LaZrNi2Ge2 (lanthanum zirconium nickel germanide) (P-3m1, #164) by LDA (remark: doubtful: it includes the strain energy of another functional's geometry) -> formation enthalpy -0.80 eV per atom
MoAg2 intermetallic (Immm, #71) by WC (remark: doubtful: it includes the strain energy of another functional's geometry) -> formation enthalpy 0.61 eV per atom
TiMnO4 (titanium manganese oxide) (P21/c, #14) by PBEsol -> formation enthalpy -2.43 eV per atom
PbCd2S3 (lead cadmium sulfide) (C2/c, #15) by PBEsol -> formation enthalpy -0.54 eV per atom
La2Co intermetallic (R-3m, #166) by LDA (remark: doubtful: it includes the strain energy of another functional's geometry) -> formation enthalpy -0.10 eV per atom
Cs2AgSiBr5Cl (I4mm) by LAK (remark: doubtful: it includes the strain energy of another functional's geometry) -> formation enthalpy -1.34 eV per atom
NbSi (F-43m) by LDA (remark: doubtful: it includes the strain energy of another functional's geometry) -> formation enthalpy 1.00 eV per atom
EuCo4Sb3 (P4/mmm) by PBEsol -> formation enthalpy -0.17 eV per atom
SrBi2HfO6 (strontium bismuth hafnium oxide) (R3, #146) by r²SCAN -> formation enthalpy -2.43 eV per atom
CoPtBr6 (cobalt platinum bromide) (C2/m, #12), FM ordering by r²SCAN (remark: doubtful: it includes the strain energy of another functional's geometry) -> formation enthalpy -0.59 eV per atom
Sr3CdSb2O9 (P-3m1, #164) by r²SCAN -> formation enthalpy -2.29 eV per atom
Sc3GaO6 (scandium gallium oxide) (R3, #146) by SCAN (remark: doubtful: it includes the strain energy of another functional's geometry) -> formation enthalpy -3.42 eV per atom